First-principles data

We ran DFT-r2SCAN on AlFeSc2 in No. 123 and found that its elastic constant (C11) is 103 GPa, its elastic constant (C12) is 75.9 GPa, its elastic constant (C13) is 57.4 GPa, its elastic constant (C33) is 103 GPa, its elastic constant (C44) is 54.9 GPa and its elastic constant (C66) is 69.3 GPa.